Calculated properties

| Formula | Case | Theory | Remark | Initial-state ΔBE(O 1s) vs. the O mean in the defect-free film [eV] | Change in the atom's initial-state O 1s binding energy on introducing the defect [eV] |
|---|---|---|---|---|---|
| amorphous InGaZnO4 (cooled at 270 K/ps) | O atom (bonded to 1 In and 2 Ga; 2.65 Å from the defect) at an O vacancy holding one H (charge +1; as H on metal; the missing O was bonded to 1 In, 1 Ga and 1 Zn; nearest metals Ga at 2.0 Å, In at 2.1 Å, Zn at 2.7 Å, In at 3.1 Å and Ga at 3.4 Å) | r2SCAN meta-GGA | not checked against measurements; a learned potential made the glass; without the cell's charged background, about 0.2 eV higher per unit of positive charge; with the core hole its sign may differ | 0.03 | 0.11 |